Task: estimate the DFT-HSE06 result for Cr in an interstitial position in rock-salt lead selenide [Fm-3m, No. 225].
Answer: distance from the Cr atom to its nearest neighbour, Se (charge +2) 2.53 Å and distance from the Cr atom to its nearest neighbour, Se (charge +1) 2.62 Å